A single lanthanum impurity atom in hR24-tungsten triboride was studied in r2SCAN, where its solution energy of La on the B site equals 5.34 eV, its solution energy of La on the B site at saturation equals 8.85 eV, its misfit volume of substitutional lanthanum on the boron sublattice equals 16.7 Å³ and its La_B–vacancy binding energy equals 2.04 eV.